Relaxed structures from a DFT study of these cases:
- bis(ethylcyclopentadienyl)ruthenium adsorbed on a full inhibitor layer of imidazole (bound by imidazole → C3H3N2* + ½ H2; 3.9 per nm²) on bare TiN(100)
- the reaction [C3H3N2]* + Ru(EtCp)2 → EtCp* + [C3H3N2]Ru(EtCp)* (Ru(EtCp)2 = bis(ethylcyclopentadienyl)ruthenium) at a full inhibitor layer of imidazole (bound by imidazole → C3H3N2* + ½ H2; 3.9 per nm²) on bare TiN(100)
- bis(ethylcyclopentadienyl)ruthenium adsorbed on a full inhibitor layer of imidazole (bound by imidazole → C3H3N2* + ½ H2; 3.9 per nm²), less one molecule per cell, on bare TiN(100)
- the reaction [C3H3N2]* + Ru(EtCp)2 → EtCp* + [C3H3N2]Ru(EtCp)* (Ru(EtCp)2 = bis(ethylcyclopentadienyl)ruthenium) at a full inhibitor layer of imidazole (bound by imidazole → C3H3N2* + ½ H2; 3.9 per nm²), less one molecule per cell, on bare TiN(100)

They can include metastable forms and reference structures, such as a clean host or a free molecule. Learned potentials proposed many of the starting structures, and made any amorphous part.

A slab (C35H39N94RuTi80), relaxed in r2SCAN+rVV10 with the first 80 atoms held:
249
Lattice="13.3585 0 0 0 13.3585 0 0 0 30" pbc="T T F"
N 0 0 6
N 6.679 0 6
Ti 4.676 0.668 6
Ti 11.355 0.668 6
N 2.672 1.336 6
N 9.351 1.336 6
Ti 0.668 2.004 6
Ti 7.347 2.004 6
N 5.343 2.672 6
N 12.023 2.672 6
Ti 3.34 3.34 6
Ti 10.019 3.34 6
N 1.336 4.008 6
N 8.015 4.008 6
Ti 6.011 4.676 6
Ti 12.691 4.676 6
N 4.008 5.343 6
N 10.687 5.343 6
Ti 2.004 6.011 6
Ti 8.683 6.011 6
N 0 6.679 6
N 6.679 6.679 6
Ti 4.676 7.347 6
Ti 11.355 7.347 6
N 2.672 8.015 6
N 9.351 8.015 6
Ti 0.668 8.683 6
Ti 7.347 8.683 6
N 5.343 9.351 6
N 12.023 9.351 6
Ti 3.34 10.019 6
Ti 10.019 10.019 6
N 1.336 10.687 6
N 8.015 10.687 6
Ti 6.011 11.355 6
Ti 12.691 11.355 6
N 4.008 12.023 6
N 10.687 12.023 6
Ti 2.004 12.691 6
Ti 8.683 12.691 6
Ti 0 0 8.112
Ti 6.679 0 8.112
N 4.676 0.668 8.112
N 11.355 0.668 8.112
Ti 2.672 1.336 8.112
Ti 9.351 1.336 8.112
N 0.668 2.004 8.112
N 7.347 2.004 8.112
Ti 5.343 2.672 8.112
Ti 12.023 2.672 8.112
N 3.34 3.34 8.112
N 10.019 3.34 8.112
Ti 1.336 4.008 8.112
Ti 8.015 4.008 8.112
N 6.011 4.676 8.112
N 12.691 4.676 8.112
Ti 4.008 5.343 8.112
Ti 10.687 5.343 8.112
N 2.004 6.011 8.112
N 8.683 6.011 8.112
Ti 0 6.679 8.112
Ti 6.679 6.679 8.112
N 4.676 7.347 8.112
N 11.355 7.347 8.112
Ti 2.672 8.015 8.112
Ti 9.351 8.015 8.112
N 0.668 8.683 8.112
N 7.347 8.683 8.112
Ti 5.343 9.351 8.112
Ti 12.023 9.351 8.112
N 3.34 10.019 8.112
N 10.019 10.019 8.112
Ti 1.336 10.687 8.112
Ti 8.015 10.687 8.112
N 6.011 11.355 8.112
N 12.691 11.355 8.112
Ti 4.008 12.023 8.112
Ti 10.687 12.023 8.112
N 2.004 12.691 8.112
N 8.683 12.691 8.112
Ti 4.677 0.654 10.232
Ti 11.364 0.651 10.241
N 2.671 1.33 10.223
N 9.349 1.344 10.221
Ti 0.66 2 10.184
Ti 7.314 2.001 10.239
N 12.019 2.669 10.24
Ti 3.355 3.338 10.23
Ti 10.034 3.365 10.219
N 8.012 4.004 10.247
Ti 6.005 4.691 10.216
Ti 12.684 4.676 10.233
Ti 8.678 6.014 10.228
Ti 4.673 7.339 10.241
Ti 11.341 7.318 10.249
Ti 0.681 8.685 10.206
Ti 7.349 8.674 10.212
Ti 3.338 10.027 10.25
Ti 10.021 10.031 10.24
N 8.013 10.685 10.245
Ti 6.005 11.375 10.242
Ti 12.695 11.366 10.248
Ti 2.011 12.672 10.242
Ti 8.686 12.685 10.178
N 6.679 0.004 10.266
N 5.34 2.672 10.259
N 1.337 4.011 10.269
N 4.005 5.341 10.264
N 10.684 5.343 10.254
Ti 2.012 6.014 10.26
N 0.001 6.678 10.251
N 6.677 6.683 10.258
N 2.678 8.017 10.277
N 9.352 8.019 10.256
N 12.018 9.346 10.256
N 5.344 9.354 10.256
N 1.334 10.684 10.256
N 4.01 12.022 10.262
N 10.695 12.021 10.269
N 0.006 13.351 10.276
Ti 2.663 1.321 12.222
Ti 9.355 1.337 12.216
N 0.645 2.002 12.156
Ti 7.999 4.004 12.25
N 0.63 8.679 12.219
N 8.677 12.677 12.152
N 4.682 0.677 12.349
N 11.349 0.668 12.345
Ti 12.031 2.658 12.283
N 3.317 3.315 12.299
N 10.014 3.319 12.331
N 6.032 4.703 12.288
N 12.694 4.681 12.331
Ti 4.013 5.336 12.309
N 8.671 6.003 12.297
Ti 0.002 6.682 12.266
Ti 9.333 8.013 12.286
N 7.354 8.731 12.268
Ti 5.367 9.347 12.266
Ti 12.006 9.35 12.26
N 3.364 10.026 12.345
Ti 1.322 10.677 12.309
Ti 8.037 10.712 12.289
N 6.031 11.351 12.323
Ti 0.014 0.005 12.383
Ti 6.706 0.027 12.35
N 7.352 2.011 12.355
Ti 5.318 2.654 12.422
Ti 1.34 3.98 12.353
Ti 10.692 5.318 12.448
N 2.005 5.993 12.398
Ti 6.679 6.664 12.428
N 4.67 7.348 12.369
N 11.351 7.346 12.38
Ti 2.683 8.024 12.406
N 10.026 10.009 12.363
N 12.684 11.361 12.399
Ti 10.699 12.051 12.384
N 2.008 12.685 12.36
Ti 4.025 12.023 12.467
N 6.96 7.09 14.43
C 9.072 0.146 14.546
H 9.471 1.166 14.518
H 2.453 1.397 14.54
N 5.183 3.086 14.463
N 10.559 5.159 14.499
N 2.079 8.47 14.49
N 4.213 12.061 14.527
N 0.379 0.895 14.634
C 1.418 1.751 14.557
N 1.105 3.062 14.597
H 3.366 4.235 14.606
H 9.096 6.935 14.593
N 9.883 12.423 14.581
H 9.308 3.428 14.719
C 1.581 9.749 14.705
H 2.217 10.626 14.7
N 7.756 13.258 14.655
C 12.662 1.737 14.828
C 13.101 3.052 14.811
C 4.431 4.188 14.812
C 8.203 7.501 14.829
C 9.001 11.387 14.809
H 1.126 6.593 14.854
C 1.044 7.675 14.853
C 7.71 11.898 14.852
H 4.464 0.795 15.001
H 12.551 3.96 15.007
H 4.265 9.963 14.982
H 9.327 10.379 15.022
H 11.684 1.341 15.055
H 7.132 2.515 15.126
C 6.358 3.268 15.149
H 5.033 7.78 15.058
C 6.102 7.925 15.099
H 6.781 11.394 15.072
C 9.801 4.258 15.203
H 11.649 6.877 15.234
C 0.285 9.633 15.182
N 13.303 8.32 15.262
C 4.389 10.974 15.34
C 4.437 13.139 15.364
C 11.034 6.02 15.467
H 12.971 10.421 15.494
N 5.044 5.014 15.649
N 8.188 8.502 15.702
C 6.265 4.451 15.86
C 6.866 8.778 15.879
N 9.756 4.483 16.5
H 7.01 4.9 16.5
H 2.7 5.441 16.553
H 6.519 9.54 16.563
N 4.687 11.273 16.589
C 4.716 12.644 16.613
C 10.534 5.597 16.675
H 0.071 6.056 16.901
H 3.633 2.289 16.983
C 1.969 4.871 17.108
C 0.591 5.2 17.301
H 4.946 13.19 17.514
H 10.685 6.035 17.65
C 2.253 3.661 17.828
H 4.364 3.675 17.759
C 3.564 2.942 17.866
H 2.849 8.291 18.043
C 0.014 4.197 18.138
H 4.261 7.266 18.231
C 1.034 3.254 18.46
H 12.342 4.152 18.454
C 3.541 7.877 18.784
H 4.758 9.672 18.781
H 4.785 1.692 19.144
C 3.778 2.112 19.125
H 0.908 2.381 19.081
H 3.072 1.282 19.187
Ru 1.629 5.247 19.203
C 4.265 9.018 19.502
C 2.779 7.01 19.735
H 0.758 7.969 19.782
H 3.649 2.731 20.015
C 1.419 7.197 20.149
H 3.559 9.622 20.076
H 5.011 8.628 20.197
H 4.289 5.492 20.384
C 3.286 5.885 20.464
C 1.09 6.194 21.11
C 2.247 5.38 21.305
H 0.141 6.076 21.607
H 2.325 4.541 21.978

A slab (C35H39N94RuTi80), relaxed in r2SCAN+rVV10 with the first 80 atoms held:
249
Lattice="13.3585 0 0 0 13.3585 0 0 0 30" pbc="T T F"
N 0 0 6
N 6.679 0 6
Ti 4.676 0.668 6
Ti 11.355 0.668 6
N 2.672 1.336 6
N 9.351 1.336 6
Ti 0.668 2.004 6
Ti 7.347 2.004 6
N 5.343 2.672 6
N 12.023 2.672 6
Ti 3.34 3.34 6
Ti 10.019 3.34 6
N 1.336 4.008 6
N 8.015 4.008 6
Ti 6.011 4.676 6
Ti 12.691 4.676 6
N 4.008 5.343 6
N 10.687 5.343 6
Ti 2.004 6.011 6
Ti 8.683 6.011 6
N 0 6.679 6
N 6.679 6.679 6
Ti 4.676 7.347 6
Ti 11.355 7.347 6
N 2.672 8.015 6
N 9.351 8.015 6
Ti 0.668 8.683 6
Ti 7.347 8.683 6
N 5.343 9.351 6
N 12.023 9.351 6
Ti 3.34 10.019 6
Ti 10.019 10.019 6
N 1.336 10.687 6
N 8.015 10.687 6
Ti 6.011 11.355 6
Ti 12.691 11.355 6
N 4.008 12.023 6
N 10.687 12.023 6
Ti 2.004 12.691 6
Ti 8.683 12.691 6
Ti 0 0 8.112
Ti 6.679 0 8.112
N 4.676 0.668 8.112
N 11.355 0.668 8.112
Ti 2.672 1.336 8.112
Ti 9.351 1.336 8.112
N 0.668 2.004 8.112
N 7.347 2.004 8.112
Ti 5.343 2.672 8.112
Ti 12.023 2.672 8.112
N 3.34 3.34 8.112
N 10.019 3.34 8.112
Ti 1.336 4.008 8.112
Ti 8.015 4.008 8.112
N 6.011 4.676 8.112
N 12.691 4.676 8.112
Ti 4.008 5.343 8.112
Ti 10.687 5.343 8.112
N 2.004 6.011 8.112
N 8.683 6.011 8.112
Ti 0 6.679 8.112
Ti 6.679 6.679 8.112
N 4.676 7.347 8.112
N 11.355 7.347 8.112
Ti 2.672 8.015 8.112
Ti 9.351 8.015 8.112
N 0.668 8.683 8.112
N 7.347 8.683 8.112
Ti 5.343 9.351 8.112
Ti 12.023 9.351 8.112
N 3.34 10.019 8.112
N 10.019 10.019 8.112
Ti 1.336 10.687 8.112
Ti 8.015 10.687 8.112
N 6.011 11.355 8.112
N 12.691 11.355 8.112
Ti 4.008 12.023 8.112
Ti 10.687 12.023 8.112
N 2.004 12.691 8.112
N 8.683 12.691 8.112
Ti 4.68 0.653 10.234
Ti 11.367 0.652 10.238
N 2.674 1.332 10.225
N 9.349 1.342 10.22
Ti 0.662 2.006 10.184
Ti 7.313 1.999 10.237
N 12.018 2.669 10.238
Ti 3.357 3.338 10.234
Ti 10.032 3.362 10.221
N 8.011 4.003 10.249
Ti 6.003 4.689 10.219
Ti 12.683 4.673 10.231
Ti 8.677 6.013 10.228
N 0 6.676 10.237
Ti 4.676 7.34 10.245
Ti 0.669 8.69 10.196
Ti 7.35 8.675 10.215
Ti 10.034 10.023 10.249
N 1.336 10.69 10.247
N 8.016 10.682 10.246
Ti 6.003 11.373 10.241
Ti 2.012 12.678 10.239
Ti 8.685 12.682 10.179
N 6.679 0.001 10.268
N 5.34 2.671 10.259
N 1.339 4.011 10.271
N 4.004 5.343 10.266
N 10.683 5.344 10.252
Ti 2.01 6.013 10.264
N 6.677 6.682 10.258
Ti 11.342 7.329 10.252
N 2.677 8.018 10.28
N 9.351 8.018 10.259
N 12.018 9.345 10.275
N 5.342 9.353 10.257
Ti 3.337 10.029 10.256
Ti 12.692 11.356 10.251
N 4.01 12.023 10.263
N 10.696 12.018 10.27
N 0.006 13.351 10.271
Ti 2.666 1.323 12.224
Ti 9.358 1.334 12.213
N 0.647 2.005 12.158
Ti 0.002 6.659 12.244
N 0.656 8.698 12.17
N 8.682 12.672 12.151
N 11.349 0.669 12.339
N 7.353 2.005 12.348
Ti 12.032 2.666 12.281
N 3.323 3.321 12.318
N 10.011 3.319 12.34
Ti 7.996 3.998 12.253
N 6.027 4.702 12.29
N 12.694 4.676 12.328
Ti 4.008 5.343 12.303
N 8.67 5.996 12.297
Ti 9.331 8.017 12.296
N 7.35 8.728 12.271
Ti 5.359 9.343 12.266
Ti 1.328 10.698 12.303
Ti 8.034 10.71 12.288
N 6.032 11.349 12.322
Ti 0.012 0.016 12.375
Ti 6.709 0.023 12.357
N 4.684 0.676 12.351
Ti 5.32 2.653 12.432
Ti 1.346 3.982 12.359
Ti 10.681 5.325 12.441
N 1.996 5.999 12.416
Ti 6.681 6.661 12.428
N 4.666 7.347 12.378
N 11.35 7.333 12.374
Ti 2.65 8.022 12.382
Ti 12.018 9.316 12.356
N 3.359 10.023 12.361
N 10.031 10.002 12.373
N 12.68 11.379 12.369
Ti 10.702 12.044 12.379
N 2.009 12.69 12.36
Ti 4.028 12.023 12.47
N 6.993 7.066 14.435
C 9.065 0.134 14.541
H 9.442 1.162 14.509
H 2.444 1.352 14.544
N 5.262 3.047 14.474
N 10.601 5.205 14.505
N 4.24 12.05 14.535
N 0.365 0.865 14.625
C 1.411 1.715 14.561
N 1.109 3.026 14.617
H 0.365 6.938 14.607
H 9.131 6.92 14.575
C 0.536 8.016 14.625
N 1.772 8.532 14.585
N 9.901 12.431 14.593
N 7.755 13.216 14.633
H 3.459 4.206 14.72
N 12.878 8.904 14.72
C 1.537 9.895 14.728
C 12.653 1.713 14.824
C 13.103 3.023 14.82
H 9.53 3.374 14.807
C 8.24 7.485 14.821
C 0.174 10.102 14.837
C 9.042 11.376 14.819
C 7.738 11.854 14.837
C 4.524 4.123 14.913
H 2.331 10.603 14.907
H 4.463 0.783 15.031
H 11.672 1.323 15.045
H 7.238 2.445 15.032
H 12.561 3.934 15.019
H 4.34 9.947 14.966
H 9.391 10.376 15.035
H 13.004 11.026 15.019
C 6.473 3.202 15.112
H 5.071 7.737 15.089
C 6.14 7.883 15.126
H 6.82 11.331 15.056
H 11.597 6.999 15.166
C 10.05 4.204 15.26
C 4.453 10.958 15.334
C 11.17 6.048 15.441
C 4.466 13.121 15.379
N 8.227 8.475 15.707
N 5.173 4.911 15.759
C 6.406 4.344 15.886
C 6.905 8.735 15.909
H 0.459 5.535 16.151
H 7.171 4.768 16.52
H 2.977 6.469 16.536
N 10.231 4.339 16.559
H 6.559 9.486 16.605
N 4.774 11.248 16.58
C 4.781 12.619 16.617
C 10.937 5.507 16.682
C 1.098 5.336 16.996
H 2.138 9.328 17.106
C 2.422 5.828 17.205
H 2.169 11.773 17.534
H 5.021 13.16 17.519
H 11.251 5.886 17.642
H 5.066 6.906 17.607
H 12.691 8.611 17.652
H 0.512 11.165 17.706
C 0.738 4.526 18.115
C 2.055 9.691 18.132
C 1.52 11.125 18.127
H 13.155 4.014 18.25
C 2.895 5.325 18.459
H 3.068 9.678 18.54
C 13.212 8.349 18.563
H 4.891 4.693 18.697
C 4.915 6.839 18.685
Ru 1.107 6.574 18.778
C 1.179 8.767 18.917
C 1.845 4.526 19.016
C 4.256 5.516 19.049
H 4.294 7.68 19
H 1.47 11.527 19.141
H 5.892 6.931 19.163
C 12.695 7.539 19.621
H 11.715 7.087 19.66
H 1.893 4.01 19.964
H 4.183 5.409 20.136
C 1.47 8.202 20.199
C 0.341 7.441 20.632
H 2.396 8.332 20.741
H 0.258 6.894 21.558

A slab (C21H21N94Ti80), relaxed in r2SCAN+rVV10 with the first 80 atoms held:
216
Lattice="13.3585 0 0 0 13.3585 0 0 0 25" pbc="T T F"
N 0 0 6
N 6.679 0 6
Ti 4.676 0.668 6
Ti 11.355 0.668 6
N 2.672 1.336 6
N 9.351 1.336 6
Ti 0.668 2.004 6
Ti 7.347 2.004 6
N 5.343 2.672 6
N 12.023 2.672 6
Ti 3.34 3.34 6
Ti 10.019 3.34 6
N 1.336 4.008 6
N 8.015 4.008 6
Ti 6.011 4.676 6
Ti 12.691 4.676 6
N 4.008 5.343 6
N 10.687 5.343 6
Ti 2.004 6.011 6
Ti 8.683 6.011 6
N 0 6.679 6
N 6.679 6.679 6
Ti 4.676 7.347 6
Ti 11.355 7.347 6
N 2.672 8.015 6
N 9.351 8.015 6
Ti 0.668 8.683 6
Ti 7.347 8.683 6
N 5.343 9.351 6
N 12.023 9.351 6
Ti 3.34 10.019 6
Ti 10.019 10.019 6
N 1.336 10.687 6
N 8.015 10.687 6
Ti 6.011 11.355 6
Ti 12.691 11.355 6
N 4.008 12.023 6
N 10.687 12.023 6
Ti 2.004 12.691 6
Ti 8.683 12.691 6
Ti 0 0 8.112
Ti 6.679 0 8.112
N 4.676 0.668 8.112
N 11.355 0.668 8.112
Ti 2.672 1.336 8.112
Ti 9.351 1.336 8.112
N 0.668 2.004 8.112
N 7.347 2.004 8.112
Ti 5.343 2.672 8.112
Ti 12.023 2.672 8.112
N 3.34 3.34 8.112
N 10.019 3.34 8.112
Ti 1.336 4.008 8.112
Ti 8.015 4.008 8.112
N 6.011 4.676 8.112
N 12.691 4.676 8.112
Ti 4.008 5.343 8.112
Ti 10.687 5.343 8.112
N 2.004 6.011 8.112
N 8.683 6.011 8.112
Ti 0 6.679 8.112
Ti 6.679 6.679 8.112
N 4.676 7.347 8.112
N 11.355 7.347 8.112
Ti 2.672 8.015 8.112
Ti 9.351 8.015 8.112
N 0.668 8.683 8.112
N 7.347 8.683 8.112
Ti 5.343 9.351 8.112
Ti 12.023 9.351 8.112
N 3.34 10.019 8.112
N 10.019 10.019 8.112
Ti 1.336 10.687 8.112
Ti 8.015 10.687 8.112
N 6.011 11.355 8.112
N 12.691 11.355 8.112
Ti 4.008 12.023 8.112
Ti 10.687 12.023 8.112
N 2.004 12.691 8.112
N 8.683 12.691 8.112
Ti 4.678 0.653 10.233
Ti 11.366 0.651 10.239
N 2.673 1.333 10.224
N 9.349 1.342 10.22
Ti 0.661 2.005 10.184
Ti 7.313 1.999 10.238
N 12.019 2.669 10.238
Ti 3.359 3.338 10.231
Ti 10.032 3.362 10.219
N 8.011 4.003 10.248
Ti 6.003 4.69 10.218
Ti 12.682 4.676 10.23
Ti 8.678 6.014 10.227
N 0 6.677 10.237
Ti 4.676 7.339 10.246
Ti 0.669 8.69 10.197
Ti 7.349 8.675 10.216
Ti 10.034 10.023 10.249
N 8.016 10.682 10.247
Ti 6.002 11.374 10.242
Ti 2.012 12.678 10.24
Ti 8.686 12.682 10.179
N 6.679 0.002 10.268
N 5.34 2.671 10.259
N 1.339 4.012 10.269
N 4.004 5.343 10.265
N 10.683 5.344 10.252
Ti 2.01 6.014 10.264
N 6.677 6.682 10.259
Ti 11.342 7.327 10.252
N 2.677 8.018 10.281
N 9.351 8.018 10.259
N 12.018 9.345 10.276
N 5.342 9.353 10.257
Ti 3.337 10.029 10.256
N 1.335 10.689 10.251
Ti 12.691 11.357 10.253
N 4.009 12.023 10.263
N 10.695 12.019 10.27
N 0.005 13.351 10.273
N 8.681 12.672 12.149
Ti 2.665 1.322 12.223
Ti 9.358 1.334 12.213
N 0.647 2.009 12.157
Ti 0.003 6.66 12.247
N 0.657 8.7 12.168
N 4.684 0.677 12.349
N 11.349 0.67 12.34
Ti 12.032 2.668 12.282
N 3.321 3.319 12.31
N 10.011 3.319 12.335
Ti 7.997 3.998 12.25
N 6.029 4.703 12.288
N 12.694 4.678 12.326
Ti 4.01 5.343 12.308
N 8.671 5.996 12.294
Ti 9.331 8.017 12.298
N 7.349 8.728 12.272
Ti 5.358 9.342 12.267
Ti 1.327 10.696 12.307
Ti 8.034 10.71 12.29
N 6.032 11.349 12.319
Ti 0.009 0.017 12.379
Ti 6.708 0.026 12.357
N 7.352 2.007 12.351
Ti 5.317 2.654 12.435
Ti 1.348 3.983 12.352
Ti 10.683 5.325 12.447
N 1.998 5.997 12.412
Ti 6.683 6.66 12.434
N 4.666 7.346 12.377
N 11.349 7.333 12.372
Ti 2.65 8.018 12.389
Ti 12.018 9.315 12.356
N 3.358 10.023 12.363
N 10.031 10.002 12.373
N 12.68 11.379 12.373
Ti 10.701 12.044 12.382
N 2.008 12.69 12.362
Ti 4.026 12.022 12.474
N 7.006 7.057 14.434
C 9.066 0.141 14.536
H 9.446 1.168 14.506
H 2.432 1.344 14.546
N 5.231 3.066 14.465
N 10.6 5.195 14.502
N 4.242 12.054 14.524
N 0.347 0.887 14.612
C 1.405 1.721 14.563
N 1.12 3.037 14.632
H 0.368 6.883 14.612
H 9.147 6.932 14.556
C 0.537 7.963 14.616
N 1.774 8.482 14.583
N 9.899 12.435 14.584
N 7.755 13.227 14.63
H 3.415 4.211 14.67
N 12.88 8.851 14.717
C 1.54 9.841 14.747
C 12.646 1.747 14.816
C 13.115 3.052 14.831
H 9.515 3.366 14.77
C 8.255 7.498 14.795
C 0.175 10.047 14.85
C 9.038 11.383 14.812
C 7.735 11.866 14.835
C 4.478 4.145 14.878
H 4.355 9.948 14.942
H 2.336 10.544 14.932
H 4.452 0.785 15.033
H 11.66 1.369 15.037
H 12.587 3.97 15.04
H 9.383 10.383 15.03
H 13.002 10.968 15.042
H 7.198 2.481 15.071
C 6.424 3.231 15.131
H 5.087 7.701 15.123
C 6.153 7.87 15.132
H 6.816 11.346 15.057
C 10.021 4.194 15.24
H 11.579 6.987 15.198
C 4.459 10.957 15.317
C 4.457 13.121 15.376
C 11.141 6.036 15.458
N 5.1 4.938 15.739
N 8.242 8.498 15.668
C 6.331 4.376 15.899
C 6.92 8.743 15.888
N 10.154 4.331 16.542
H 7.077 4.802 16.554
H 6.576 9.495 16.583
N 4.771 11.241 16.564
C 4.769 12.612 16.611
C 10.861 5.496 16.69
H 5 13.147 17.519
H 11.115 5.883 17.664

A slab (C35H39N94RuTi80), relaxed in r2SCAN+rVV10 with the first 80 atoms held:
249
Lattice="13.3585 0 0 0 13.3585 0 0 0 30" pbc="T T F"
N 0 0 6
N 6.679 0 6
Ti 4.676 0.668 6
Ti 11.355 0.668 6
N 2.672 1.336 6
N 9.351 1.336 6
Ti 0.668 2.004 6
Ti 7.347 2.004 6
N 5.343 2.672 6
N 12.023 2.672 6
Ti 3.34 3.34 6
Ti 10.019 3.34 6
N 1.336 4.008 6
N 8.015 4.008 6
Ti 6.011 4.676 6
Ti 12.691 4.676 6
N 4.008 5.343 6
N 10.687 5.343 6
Ti 2.004 6.011 6
Ti 8.683 6.011 6
N 0 6.679 6
N 6.679 6.679 6
Ti 4.676 7.347 6
Ti 11.355 7.347 6
N 2.672 8.015 6
N 9.351 8.015 6
Ti 0.668 8.683 6
Ti 7.347 8.683 6
N 5.343 9.351 6
N 12.023 9.351 6
Ti 3.34 10.019 6
Ti 10.019 10.019 6
N 1.336 10.687 6
N 8.015 10.687 6
Ti 6.011 11.355 6
Ti 12.691 11.355 6
N 4.008 12.023 6
N 10.687 12.023 6
Ti 2.004 12.691 6
Ti 8.683 12.691 6
Ti 0 0 8.112
Ti 6.679 0 8.112
N 4.676 0.668 8.112
N 11.355 0.668 8.112
Ti 2.672 1.336 8.112
Ti 9.351 1.336 8.112
N 0.668 2.004 8.112
N 7.347 2.004 8.112
Ti 5.343 2.672 8.112
Ti 12.023 2.672 8.112
N 3.34 3.34 8.112
N 10.019 3.34 8.112
Ti 1.336 4.008 8.112
Ti 8.015 4.008 8.112
N 6.011 4.676 8.112
N 12.691 4.676 8.112
Ti 4.008 5.343 8.112
Ti 10.687 5.343 8.112
N 2.004 6.011 8.112
N 8.683 6.011 8.112
Ti 0 6.679 8.112
Ti 6.679 6.679 8.112
N 4.676 7.347 8.112
N 11.355 7.347 8.112
Ti 2.672 8.015 8.112
Ti 9.351 8.015 8.112
N 0.668 8.683 8.112
N 7.347 8.683 8.112
Ti 5.343 9.351 8.112
Ti 12.023 9.351 8.112
N 3.34 10.019 8.112
N 10.019 10.019 8.112
Ti 1.336 10.687 8.112
Ti 8.015 10.687 8.112
N 6.011 11.355 8.112
N 12.691 11.355 8.112
Ti 4.008 12.023 8.112
Ti 10.687 12.023 8.112
N 2.004 12.691 8.112
N 8.683 12.691 8.112
Ti 4.674 0.674 10.224
Ti 11.351 0.653 10.242
N 2.668 1.332 10.22
Ti 0.664 2.018 10.185
Ti 7.335 2.015 10.239
N 12.016 2.669 10.246
Ti 3.351 3.334 10.212
Ti 6.017 4.672 10.232
Ti 12.675 4.677 10.23
N 4.007 5.343 10.246
Ti 2 6.004 10.238
Ti 8.676 5.998 10.245
N -0.001 6.678 10.226
Ti 4.682 7.348 10.236
Ti 11.347 7.33 10.24
Ti 0.672 8.692 10.186
Ti 7.343 8.672 10.221
Ti 3.346 10.018 10.247
Ti 10.04 10.037 10.241
N 1.338 10.691 10.243
Ti 5.983 11.353 10.246
Ti 12.683 11.356 10.238
Ti 2.03 12.674 10.236
Ti 8.701 12.687 10.208
N 6.68 -0.001 10.25
N 9.349 1.342 10.251
N 5.344 2.673 10.255
Ti 10.024 3.361 10.255
N 1.335 4.012 10.262
N 8.017 4.004 10.256
N 10.681 5.344 10.267
N 6.679 6.675 10.263
N 2.677 8.011 10.268
N 9.351 8.018 10.255
N 5.345 9.348 10.262
N 12.023 9.347 10.269
N 8.014 10.686 10.256
N 4.009 12.023 10.257
N 10.694 12.023 10.263
N 0.008 13.355 10.263
Ti 2.67 1.331 12.227
N 0.644 2.001 12.164
Ti 0.001 6.665 12.23
N 0.681 8.699 12.154
Ti 0.02 0.014 12.306
Ti 6.663 0.011 12.251
N 4.675 0.689 12.328
N 11.373 0.673 12.333
Ti 9.354 1.308 12.271
Ti 12.043 2.684 12.282
N 3.315 3.336 12.264
Ti 8.019 3.991 12.298
N 6.008 4.681 12.321
N 12.696 4.687 12.317
Ti 3.99 5.336 12.261
N 8.672 6.012 12.349
N 4.645 7.332 12.326
N 11.364 7.354 12.331
Ti 9.341 8.02 12.259
N 7.365 8.709 12.292
Ti 5.355 9.338 12.302
N 3.356 10.011 12.336
Ti 1.346 10.684 12.29
Ti 8.036 10.709 12.269
N 8.651 12.683 12.257
N 7.34 1.991 12.354
N 10.029 3.332 12.401
Ti 1.371 3.997 12.386
N 1.994 5.991 12.383
Ti 6.661 6.665 12.419
Ti 2.638 7.987 12.367
Ti 12.041 9.343 12.352
N 10.036 10.005 12.368
N 6.024 11.354 12.361
N 12.694 11.368 12.357
Ti 10.732 12.025 12.425
N 2.004 12.69 12.363
Ti 5.332 2.682 12.452
Ti 10.685 5.357 12.488
Ti 3.998 12.025 12.459
H 10.118 1.097 14.516
H 2.641 1.539 14.523
C 1.605 1.891 14.541
N 5.028 2.991 14.468
N 1.306 3.215 14.492
H 7.557 4.143 14.519
N 6.565 7.088 14.466
N 4.033 12.115 14.518
N 10.308 12.31 14.477
H 4.895 5.145 14.586
N 10.776 5.584 14.559
H 0.093 6.959 14.573
C 0.484 7.98 14.573
N 1.809 8.247 14.596
N 13.03 9.048 14.633
C 9.663 0.134 14.739
N 0.57 1.078 14.788
C 13.333 3.245 14.804
H 11.003 7.728 14.777
H 4.679 8.097 14.79
C 1.844 9.61 14.785
C 0.548 10.102 14.796
H 6.086 11.599 14.79
H 7.345 2.418 14.943
H 8.963 3.103 14.927
H 12.822 4.181 14.944
H 8.617 6.693 14.908
C 5.753 8.119 14.921
C 12.878 1.944 14.971
C 4.657 4.185 15.036
C 7.77 7.35 15.041
H 2.772 10.129 14.953
H 0.191 11.101 15.005
H 9.735 10.323 15.093
C 9.484 11.372 15.06
C 7.922 3.309 15.155
H 2.066 12.692 15.184
H 4.974 1.013 15.302
H 11.924 1.586 15.327
H 10.681 3.587 15.329
C 10.948 6.769 15.262
C 5.163 11.899 15.256
N 8.526 0.019 15.406
C 4.757 2.061 15.443
C 10.767 4.638 15.548
C 3.081 12.454 15.458
C 8.412 12.036 15.632
N 7.798 8.437 15.807
C 6.522 8.915 15.752
H 7.615 11.639 16.242
N 4.176 4.074 16.26
H 6.203 9.765 16.336
C 4.236 2.734 16.526
C 7.742 3.735 16.613
C 11.031 6.468 16.592
N 5.003 12.058 16.555
C 3.684 12.408 16.691
H 6.689 3.967 16.779
H 8.316 4.641 16.814
N 10.924 5.111 16.765
H 11.151 7.141 17.426
H 3.916 2.328 17.474
C 8.174 2.648 17.543
H 6.403 1.277 17.583
H 3.246 12.606 17.657
C 7.4 1.505 17.924
H 10.244 3.266 18.114
C 9.449 2.537 18.192
H 8.209 7.286 18.363
H 6.44 5.594 18.549
H 9.011 5.74 18.661
C 8.182 0.704 18.804
C 9.448 1.341 18.973
C 8.337 6.484 19.091
H 7.868 13.135 19.258
C 6.995 5.859 19.455
H 10.26 0.986 19.589
Ru 7.865 2.684 19.695
H 5.132 3.643 20.01
H 6.375 6.601 19.973
H 8.827 6.906 19.971
C 7.105 4.646 20.324
C 6.091 3.651 20.508
C 8.209 4.276 21.158
H 9.141 4.812 21.239
C 6.563 2.685 21.449
H 6.024 1.815 21.793
C 7.876 3.073 21.851
H 8.507 2.549 22.552
